DFT results

Calculations on a P atom (bonded to 3 H, and to Zr of the surface) of intact adsorbed PH3 on hydroxyl-covered monoclinic ZrO₂(1̄11) with a bridging OH density of 4.5 × 10¹⁴ cm⁻² (adsorbate coverage of 0.75 per nm²) with PBEsol ΔSCF on r²SCAN+rVV10 geometries (remark: not checked against measurements) yield a ΔBE(P 2p3/2) vs. gas-phase PH₃ (reference P bonded to 3 H) of -0.94 eV.